Simulation summary

According to HSE06, Zn_In–Hf_In in bixbyite indium oxide (Ia-3, No. 206) (charge +1, spin 1/2, on the In site with 6 O at a mean 2.19 Å and the In site with 6 O at a mean 2.19 Å, about C1 symmetry, nucleus: In with 6 O at 2.12 to 2.43 Å, 2.43 Å from the atom with the most spin) (remark: a lower, rearranged state exists) has a quadrupole coupling eQVzz/h of ¹¹⁵In of -111 MHz, a field-gradient asymmetry η of 0.45, a net spin on the atom (in its Voronoi cell) of -0.004 electrons, a net s spin on the atom (in its PAW sphere) of -0.007 electrons, a net p spin on the atom (in its PAW sphere) of -0.005 electrons and a net d spin on the atom (in its PAW sphere) of 0.006 electrons.